Computed values

| Formula | System | Theory | Remark | Integrated molar absorption coefficient summed over their IR stretching bands (after the step, field normal to the surface) [km/mol] |
|---|---|---|---|---|
| otherwise hydrogen-saturated 2×1 silicon (001) surface | cell's unreacted Si-H bonds (14, held in place) around the step Cl* + H* → HCl(g) (with one atom from each of two neighbouring top atoms that aren't dimerised (GeH-Cl and GeH-H); each site atom also has an outer H), 2.4 nm² cell | PBEsol Born charges | not checked against measurements; the product may have lower forms; rough, from few k-points | 185 |